At the PBE level, a neutral Ir-site vacancy (site 2 of 2) in Ir2PtNiSi4 (space group Pm, #6) (32-atom cell) shows a N(E) within ~0.4 eV of E_F of 0.261 states/eV per atom.
According to HSE06, a sheet of ZrSeTe has an EA of 4.81 eV.
At the PBEsol level, SnSiO4 (space group P-421m) shows a computed max. energy gap near E_F of 1.979 eV and a computed energy gap between occupied and unoccupied states of 1.979 eV.
At the r2SCAN level, Sb replacing Ir in RuIrO4 (space group P-421m, #113) (1 in 4) shows a N(E) within ~0.4 eV of E_F of 0.435 states/eV per atom.
According to PBEsol, a (001)-oriented surface of face-centered cubic La (10.3 Å film) has a work function of 2.81 eV. Experimentally, La (α, hexagonal, P63/mmc) has a work function of 3.5 eV.
According to PBE, a (001)-oriented surface of Al (space group Fm-3m, #225) (10.1 Å film) has a mean NN distance of 2.855 angstrom, a slab thickness between the outermost nuclei of 8.205 angstrom and a min. internuclear distance of 2.853 angstrom.
At the PBE level, a (010) film of PdSn (about 8 Å thick, with Au for the outermost Pd) shows a computed bandgap energy of 0.00 eV.
At the PBE level, the (010) surface of CrZn2Te3 (space group Imm2) (19.8 Å film) shows a N(E) within ~0.2 eV of E_F of 0.446 states/eV per atom, an electron spin polarization in an energy window around E_F of 100 % and a maximum atom-resolved spin moment of 3.620 μ_B.
According to PBE, Cl substituting for Te in InTe (space group Fm-3m) (1 in 16) has an energy of substitution of -0.59 eV.
According to PBE+D3(BJ), a two-dimensional crystal of InAlS3 (space group Cm, #8) (1 layer) has a cleaving energy of 0.31 J m⁻².
According to TPSS, a neutral Al vacancy in AlBN2 (space group P-4m2) (64-atom cell) has a total magnetic moment per cell of 1 μ_B and a maximum atom-resolved spin moment of 0.173 μ_B.
At the PBE level, a (010)-oriented surface of ordered Mg0.4Cd0.2Hg0.4S0.4Te0.6 (space group Cm, #8) (8.7 Å film) shows an EA of 3.88 eV.
According to r²SCAN+D3(BJ), ordered Sc0.5Ga0.5N (space group P3m1, #156) has an elastic stiffness coefficient c33 of 208.2 GPa, an elastic stiffness coefficient c44 of 58.07 GPa, a Hill-averaged Poisson ratio of 0.332, a longitudinal wave velocity of the polycrystalline aggregate of 7.301 km/s, a speed of sound (shear waves, polycrystal) of 3.663 km/s and a Debye characteristic temperature from elastic data of 523.5 K.
At the optB88-vdW level, CuAgZn4In2Se8 (space group Amm2, #38) shows a CBM effective mass of 0.04 m₀.
At the WC level, a (110)-oriented surface of CsCl-type TaW (4.6 Å film) shows a N(E) within ~0.2 eV of E_F of 1.314 states/eV per atom.
At the r²SCAN+D3(BJ) level, a neutral Sn vacancy (site 3 of 4) in Sn4S7Se (space group Pm) (24-atom cell) shows a mean radial displacement of the defect's first coordination shell (positive outward) of -0.267 angstrom and a maximum displacement of a host atom from its unrelaxed position of 1.304 angstrom.